Calculated properties

1. gaseous Ir(EtCp)(CO)2, 10 Pa in N2 diluent (100 Pa): unimolecular rate theory on PBE0-D3(BJ) (remark: the same calculation in ωB97M-V missed its lab check on main-group rates; the fastest channel needs a change of spin, so may be far slower; a ground state's spin is unsure) decadic logarithm of the maximum total rate coefficient for single-step unimolecular decomposition in s⁻¹ at 100 °C -22.7, decadic logarithm of the maximum total rate coefficient for single-step unimolecular decomposition in s⁻¹ at 200 °C -13.9, decadic logarithm of the maximum total rate coefficient for single-step unimolecular decomposition in s⁻¹ at 300 °C -8.2, decadic logarithm of the maximum total rate coefficient for single-step unimolecular decomposition in s⁻¹ at 400 °C -4.2, minimum possible temperature for the overall single-step unimolecular decomposition rate to reach 0.01 s⁻¹ 470 °C
2. gaseous cyclo[C(C(CH2)(CH3))CHCHC(CH3)CHCH], 10 Pa in N2 diluent (100 Pa): unimolecular rate theory on ωB97M(2)//PBE0-D3(BJ) (remark: the same calculation in ωB97M-V missed its lab check on main-group rates; faster routes may be missing) decadic logarithm of the maximum total rate coefficient for single-step unimolecular decomposition in s⁻¹ at 100 °C -35.5, decadic logarithm of the maximum total rate coefficient for single-step unimolecular decomposition in s⁻¹ at 200 °C -24.5, decadic logarithm of the maximum total rate coefficient for single-step unimolecular decomposition in s⁻¹ at 300 °C -17.3, decadic logarithm of the maximum total rate coefficient for single-step unimolecular decomposition in s⁻¹ at 400 °C -12.2, minimum possible temperature for the overall single-step unimolecular decomposition rate to reach 0.01 s⁻¹ 755 °C
3. gaseous cyclo[CH(CH2CH3)CH2CH2CH2CH2], 10 Pa in N2 diluent (100 Pa): unimolecular rate theory on ωB97M-V//PBE0-D3(BJ) (remark: this method missed its lab check on main-group rates; faster routes may be missing) decadic logarithm of the maximum total rate coefficient for single-step unimolecular decomposition in s⁻¹ at 100 °C -29.3, decadic logarithm of the maximum total rate coefficient for single-step unimolecular decomposition in s⁻¹ at 200 °C -18.8, decadic logarithm of the maximum total rate coefficient for single-step unimolecular decomposition in s⁻¹ at 300 °C -11.9, decadic logarithm of the maximum total rate coefficient for single-step unimolecular decomposition in s⁻¹ at 400 °C -7.1, minimum possible temperature for the overall single-step unimolecular decomposition rate to reach 0.01 s⁻¹ 555 °C
4. gaseous cyclo[C(CCH)CHCHCHCHCH], 10 Pa in N2 diluent (100 Pa): unimolecular rate theory on CCSD(T)//PBE0-D3(BJ) (remark: the same calculation in ωB97M-V missed its lab check on main-group rates; faster routes may be missing) decadic logarithm of the maximum total rate coefficient for single-step unimolecular decomposition in s⁻¹ at 100 °C -48.7, decadic logarithm of the maximum total rate coefficient for single-step unimolecular decomposition in s⁻¹ at 200 °C -34.7, decadic logarithm of the maximum total rate coefficient for single-step unimolecular decomposition in s⁻¹ at 300 °C -25.6, decadic logarithm of the maximum total rate coefficient for single-step unimolecular decomposition in s⁻¹ at 400 °C -19.1
5. gaseous CH3C(CH2)NCH2, 10 Pa in N2 diluent (100 Pa): unimolecular rate theory on ωB97M(2)//PBE0-D3(BJ) (remark: the same calculation in ωB97M-V missed its lab check on main-group rates; faster routes may be missing) decadic logarithm of the maximum total rate coefficient for single-step unimolecular decomposition in s⁻¹ at 100 °C -31.3, decadic logarithm of the maximum total rate coefficient for single-step unimolecular decomposition in s⁻¹ at 200 °C -20.6, decadic logarithm of the maximum total rate coefficient for single-step unimolecular decomposition in s⁻¹ at 300 °C -13.6, decadic logarithm of the maximum total rate coefficient for single-step unimolecular decomposition in s⁻¹ at 400 °C -8.7, minimum possible temperature for the overall single-step unimolecular decomposition rate to reach 0.01 s⁻¹ 615 °C
6. gaseous cyclo[C(CH(CH3)2)CH2CH2C(CH3)CHCH], 10 Pa in N2 diluent (100 Pa): unimolecular rate theory on r2SCAN-D4//PBE0-D3(BJ) (remark: the same calculation in ωB97M-V missed its lab check on main-group rates; faster routes may be missing) decadic logarithm of the maximum total rate coefficient for single-step unimolecular decomposition in s⁻¹ at 100 °C -13.6, decadic logarithm of the maximum total rate coefficient for single-step unimolecular decomposition in s⁻¹ at 200 °C -6.6, decadic logarithm of the maximum total rate coefficient for single-step unimolecular decomposition in s⁻¹ at 300 °C -2.1, decadic logarithm of the maximum total rate coefficient for single-step unimolecular decomposition in s⁻¹ at 400 °C 1.1, minimum possible temperature for the overall single-step unimolecular decomposition rate to reach 0.01 s⁻¹ 300 °C
7. gaseous SiBrCl3, 10 Pa in N2 diluent (100 Pa): unimolecular rate theory on r2SCAN-D4//PBE0-D3(BJ) (remark: the same calculation in ωB97M-V missed its lab check on main-group rates) decadic logarithm of the maximum total rate coefficient for single-step unimolecular decomposition in s⁻¹ at 100 °C -34.7, decadic logarithm of the maximum total rate coefficient for single-step unimolecular decomposition in s⁻¹ at 200 °C -24.1, decadic logarithm of the maximum total rate coefficient for single-step unimolecular decomposition in s⁻¹ at 300 °C -17.4, decadic logarithm of the maximum total rate coefficient for single-step unimolecular decomposition in s⁻¹ at 400 °C -12.8
8. gaseous Ru(MeCp)2, 10 Pa in N2 diluent (100 Pa): unimolecular rate theory on CCSD(T)//PBE0-D3(BJ) (remark: the same calculation in ωB97M-V missed its lab check on main-group rates) decadic logarithm of the maximum total rate coefficient for single-step unimolecular decomposition in s⁻¹ at 100 °C -37.3, decadic logarithm of the maximum total rate coefficient for single-step unimolecular decomposition in s⁻¹ at 200 °C -25.8, decadic logarithm of the maximum total rate coefficient for single-step unimolecular decomposition in s⁻¹ at 300 °C -18.3, decadic logarithm of the maximum total rate coefficient for single-step unimolecular decomposition in s⁻¹ at 400 °C -13.1, minimum possible temperature for the overall single-step unimolecular decomposition rate to reach 0.01 s⁻¹ 785 °C
9. gaseous CoI2, 10 Pa in N2 diluent (100 Pa): unimolecular rate theory on CCSD(T)//PBE0-D3(BJ) (remark: the same calculation in ωB97M-V missed its lab check on main-group rates; spin-orbit coupling is treated only roughly; a large T1 diagnostic) decadic logarithm of the maximum total rate coefficient for single-step unimolecular decomposition in s⁻¹ at 100 °C -30.2, decadic logarithm of the maximum total rate coefficient for single-step unimolecular decomposition in s⁻¹ at 200 °C -21.6, decadic logarithm of the maximum total rate coefficient for single-step unimolecular decomposition in s⁻¹ at 300 °C -16.1, decadic logarithm of the maximum total rate coefficient for single-step unimolecular decomposition in s⁻¹ at 400 °C -12.2
10. gaseous ZrI3, 10 Pa in N2 diluent (100 Pa): unimolecular rate theory on r2SCAN-D4//PBE0-D3(BJ) (remark: the same calculation in ωB97M-V missed its lab check on main-group rates; a ground state's spin is unsure) decadic logarithm of the maximum total rate coefficient for single-step unimolecular decomposition in s⁻¹ at 100 °C -35.5, decadic logarithm of the maximum total rate coefficient for single-step unimolecular decomposition in s⁻¹ at 200 °C -25.4, decadic logarithm of the maximum total rate coefficient for single-step unimolecular decomposition in s⁻¹ at 300 °C -18.8, decadic logarithm of the maximum total rate coefficient for single-step unimolecular decomposition in s⁻¹ at 400 °C -14.3
11. gaseous RhF4, 10 Pa in N2 diluent (100 Pa): unimolecular rate theory on ωB97M-V//PBE0-D3(BJ) (remark: this method missed its lab check on main-group rates; unsure, as CCSD(T) disagrees) decadic logarithm of the maximum total rate coefficient for single-step unimolecular decomposition in s⁻¹ at 100 °C -19.4, decadic logarithm of the maximum total rate coefficient for single-step unimolecular decomposition in s⁻¹ at 200 °C -12.5, decadic logarithm of the maximum total rate coefficient for single-step unimolecular decomposition in s⁻¹ at 300 °C -8.1, decadic logarithm of the maximum total rate coefficient for single-step unimolecular decomposition in s⁻¹ at 400 °C -5.1, minimum possible temperature for the overall single-step unimolecular decomposition rate to reach 0.01 s⁻¹ 550 °C
12. gaseous Ti(CH3)Cl3, 10 Pa in N2 diluent (100 Pa): unimolecular rate theory on r2SCAN-D4//PBE0-D3(BJ) (remark: the same calculation in ωB97M-V missed its lab check on main-group rates) decadic logarithm of the maximum total rate coefficient for single-step unimolecular decomposition in s⁻¹ at 100 °C -13.6, decadic logarithm of the maximum total rate coefficient for single-step unimolecular decomposition in s⁻¹ at 200 °C -7.2, decadic logarithm of the maximum total rate coefficient for single-step unimolecular decomposition in s⁻¹ at 300 °C -3.2, decadic logarithm of the maximum total rate coefficient for single-step unimolecular decomposition in s⁻¹ at 400 °C -0.7, minimum possible temperature for the overall single-step unimolecular decomposition rate to reach 0.01 s⁻¹ 345 °C